Computed values

[r²SCAN + spin-orbit coupling] AgAuS (P21/m) (remark: The undoped crystal's own electrons and holes change the coefficient by 10 μV/K or more up to 10¹⁸ per cm³ at 600 K and up to 10¹⁹ at 900 K, and the second set's often at heavier doping and lower temperature too. Those values, of which some even have their sign reversed, hang on the gap, and on giving electrons and holes the same relaxation time. r2SCAN usually makes a gap too narrow. HSE06 gives these bands a gap of 0.75 eV): Seebeck coefficient at zero doping and 300 K with 1/τ(E) ∝ DOS(E) = -541 μV K⁻¹, Seebeck coefficient at zero doping and 600 K with 1/τ(E) ∝ DOS(E) = -314 μV K⁻¹, Seebeck coefficient at zero doping and 900 K with 1/τ(E) ∝ DOS(E) = -229 μV K⁻¹
[HSE06 + spin-orbit coupling] In4SeS5 (Pmmn): Seebeck coefficient at zero doping and 900 K with 1/τ(E) ∝ DOS(E) = -683 μV K⁻¹
[r²SCAN + spin-orbit coupling] ottemannite Sn2S3 (Pnma, #62) (remark: The undoped crystal's own electrons and holes change the coefficient by 10 μV/K or more up to 10¹⁹ per cm³ at 900 K, and the second set's often at heavier doping and lower temperature too. Those values hang on the gap, and on giving electrons and holes the same relaxation time. r2SCAN usually makes a gap too narrow. HSE06 gives these bands a gap of 1.24 eV): Seebeck coefficient at zero doping and 600 K with 1/τ(E) ∝ DOS(E) = 106 μV K⁻¹, Seebeck coefficient at zero doping and 900 K with 1/τ(E) ∝ DOS(E) = 77 μV K⁻¹
[HSE06 + spin-orbit coupling] Sn3SrSe4 (Pm, #6): Seebeck coefficient at zero doping and 600 K with 1/τ(E) ∝ DOS(E) = 193 μV K⁻¹, Seebeck coefficient at zero doping and 900 K with 1/τ(E) ∝ DOS(E) = 179 μV K⁻¹
[r²SCAN + spin-orbit coupling] AlZnIrTi (F-43m, #216) (remark: The undoped crystal's own electrons and holes change the coefficient by 10 μV/K or more up to 10¹⁹ per cm³ at 600 K and up to 10²⁰ at 900 K, and the second set's often at heavier doping and lower temperature too. Those values hang on the gap, and on giving electrons and holes the same relaxation time. HSE06 gives these bands a gap of 0.71 eV): Seebeck coefficient at zero doping and 300 K with 1/τ(E) ∝ DOS(E) = 349 μV K⁻¹, Seebeck coefficient at zero doping and 600 K with 1/τ(E) ∝ DOS(E) = 127 μV K⁻¹, Seebeck coefficient at zero doping and 900 K with 1/τ(E) ∝ DOS(E) = 54 μV K⁻¹
[r²SCAN + spin-orbit coupling] AgBa2Si3 (Fddd, #70) (remark: The undoped crystal's own electrons and holes change the coefficient by 10 μV/K or more up to 10¹⁹ per cm³ at 300 K, up to 10²⁰ at 600 K and up to 10²¹ at 900 K, and the second set's often at heavier doping and lower temperature too. Those values, of which some even have their sign reversed, hang on the gap, and on giving electrons and holes the same relaxation time. r2SCAN usually makes a gap too narrow. HSE06 gives these bands a gap of 0.17 eV): Seebeck coefficient at zero doping and 300 K with 1/τ(E) ∝ DOS(E) = -144 μV K⁻¹, Seebeck coefficient at zero doping and 600 K with 1/τ(E) ∝ DOS(E) = -93 μV K⁻¹, Seebeck coefficient at zero doping and 900 K with 1/τ(E) ∝ DOS(E) = -70 μV K⁻¹
[r²SCAN + spin-orbit coupling] PdSmAs (P6_3mc, #186) (remark: The undoped crystal's own electrons and holes change the coefficient by 10 μV/K or more up to 10²⁰ per cm³ at 300 K, up to 10²⁰ at 600 K and up to 10²¹ at 900 K, and the second set's often at heavier doping and lower temperature too. Those values, of which some even have their sign reversed, hang on the overlap, and on giving electrons and holes the same relaxation time. r2SCAN can close a real gap. In the DFT code and without spin-orbit coupling, HSE06 gives these bands no gap): Seebeck coefficient at zero doping and 300 K with 1/τ(E) ∝ DOS(E) = 94 μV K⁻¹, Seebeck coefficient at zero doping and 600 K with 1/τ(E) ∝ DOS(E) = 107 μV K⁻¹, Seebeck coefficient at zero doping and 900 K with 1/τ(E) ∝ DOS(E) = 91 μV K⁻¹
[HSE06 + spin-orbit coupling] Ni4TiZr2Sb4 (I-42m, #121): Seebeck coefficient at zero doping and 600 K with 1/τ(E) ∝ DOS(E) = -16 μV K⁻¹, Seebeck coefficient at zero doping and 900 K with 1/τ(E) ∝ DOS(E) = -20 μV K⁻¹
[r²SCAN + spin-orbit coupling] Ba2NBr (R-3m, #166) (remark: The undoped crystal's own electrons and holes change the coefficient by 10 μV/K or more up to 10¹⁸ per cm³ at 900 K, and the second set's often at heavier doping and lower temperature too. Those values hang on the gap, and on giving electrons and holes the same relaxation time. r2SCAN usually makes a gap too narrow. HSE06 gives these bands a gap of 1.90 eV): Seebeck coefficient at zero doping and 900 K with 1/τ(E) ∝ DOS(E) = -724 μV K⁻¹
[r²SCAN + spin-orbit coupling] CrAg3O4F (P-43m, #215) (remark: The undoped crystal's own electrons and holes change the coefficient by 10 μV/K or more up to 10¹⁸ per cm³ at 900 K, and the second set's often at heavier doping and lower temperature too. Those values hang on the gap, and on giving electrons and holes the same relaxation time. r2SCAN usually makes a gap too narrow. HSE06 gives these bands a gap of 2.45 eV): Seebeck coefficient at zero doping and 900 K with 1/τ(E) ∝ DOS(E) = 443 μV K⁻¹
[HSE06 + spin-orbit coupling] Al2Ca5P6 (Pbam, #55): Seebeck coefficient at zero doping and 600 K with 1/τ(E) ∝ DOS(E) = -589 μV K⁻¹, Seebeck coefficient at zero doping and 900 K with 1/τ(E) ∝ DOS(E) = -261 μV K⁻¹
[HSE06 + spin-orbit coupling] Cd3Te2S (P3m1): Seebeck coefficient at zero doping and 600 K with 1/τ(E) ∝ DOS(E) = -572 μV K⁻¹, Seebeck coefficient at zero doping and 900 K with 1/τ(E) ∝ DOS(E) = -396 μV K⁻¹